DFT results

Q: What does revPBE give for AlIn3PAs3 (No. 6) (remark: doubtful: it includes the strain energy of another functional's geometry)?
A: The mixing enthalpy with respect to Pm In4PAs3 and Pm Al4PAs3 is 16.22 meV per atom.